Calculated properties

gas-phase ion-pair formation e⁻ + dmap → (CH3)2NCH2C(O)CH3⁺ + H⁻ + e⁻, parent molecule: 1-dimethylamino-2-propoxyl radical by PBE0-D3(BJ)//ωB97X-D3(BJ) (remark: not checked against measurements) -> E_th (thermochemical, 0 K) 7.60 eV